Calculated properties

compound  space group  case  method  γ$_{surf}$ [J/m²]
La$_{3}$Cu$_{2}$Sb$_{4}$(101)  I$\bar{4}$2d, #122  -  r²SCAN  0.82
ScCrTa$_{2}$O$_{8}$(100)  Imm2, #44  -  r²SCAN  1.11
NdCo₉Si₄  I4/mcm, No. 140  (112) facet  r²SCAN  2.27
ordered Cd$_{0.2}$Zn$_{0.8}$O(120)  Pna2$_{1}$, #33  -  r²SCAN  1.08
ErScNi(101)  Pm, #6  no spin  r²SCAN  1.27
LiLa$_{2}$TaO$_{6}$(10$\bar{2}$)  P2$_{1}$/c, #14  -  r²SCAN  0.97
In$_{2}$SnO$_{5}$(10$\bar{1}$)  C2/c, #15  -  r²SCAN  1.20
Ba2La3Al2O9  I4/mmm  (001) surface  r²SCAN  0.29